[r2SCAN+rVV10] In3AsTe2I2 (space group #156): magnetic moment = 0.00 Bohr magnetons per atom
[DFT (r2SCAN)] LiBeVO4 (space group Cmcm): magnetic moment = 0.00 Bohr magnetons per atom